Within HSE06, AuGeSb (P3m1) (on the lattice of AuGeAs) (remark: without LO-TO splitting) is found to have a highest zone-center phonon of 187 cm-1.
CrB-type vanadium monoboride was studied in r2SCAN (remark: without LO-TO splitting), where its highest zone-center phonon equals 794 cm-1.
B4N2AsP (Pm) (at 1.5 GPa) was studied in PBEsol (remark: without LO-TO splitting), where its highest zone-center phonon equals 1019 cm-1.
CaYIrRh₃ (R3m) (+3.6% [0001]/[11̄00] shear strain) was studied in r2SCAN (remark: without LO-TO splitting), where its highest zone-center phonon equals 257 cm-1.
Within HSE06, Hf₂TiN (Immm) (remark: without LO-TO splitting) is found to have a highest zone-center phonon of 643 cm-1.
ScPdPtZn (F-43m) was studied in HSE06 (remark: without LO-TO splitting), where its highest zone-center phonon equals 239 cm-1.
Within r2SCAN, Li3SbS4 (I-42m) (remark: without LO-TO splitting) is found to have a highest zone-center phonon of 380 cm-1.
Na₃TaSe₃S (Cm) was studied in r2SCAN (remark: without LO-TO splitting), where its highest zone-center phonon equals 413 cm-1.